Calculated properties

According to r²SCAN+rVV10, a vacuum-separated Hf0.5Zr0.5O2 (001) slab containing 6 cation layers and constructed from the monoclinic structure (space group P21/c) (layer-ordered Hf/Zr, (2×1) surface cell, no adsorbates, 1 Sr on Hf sites with 1 O vacancy per 53 Å² cell, dopants in the middle layers) (remark: not checked against measurements) has a ⟨ECoN⟩ of Sr of 6.5, an average Sr–ligand distance in the first coordination shell of 2.456 Å, an average net Bader charge per Sr atom of 1.60 e, a minimum distance between Sr and the oxygen vacancy of 2.48 Å and an average bond vector change in regions remote from the dopants of 0.14 Å.

According to r²SCAN+rVV10, a free-standing rutile (P42/mnm) TiO2(110) slab with 6 cation layers (2×1 lateral cell (38 Å²), no adsorbates, 1 substitutional Sr at Ti sites and 1 V_O, dopants in the subsurface cation layer) (remark: not checked against measurements) has a ⟨ECoN⟩ of Sr of 9.2, an average Sr–ligand distance in the first coordination shell of 2.704 Å, an average net Bader charge per Sr atom of 1.67 e, a minimum distance between Sr and the oxygen vacancy of 0.16 Å and an average bond vector change in regions remote from the dopants of 0.05 Å.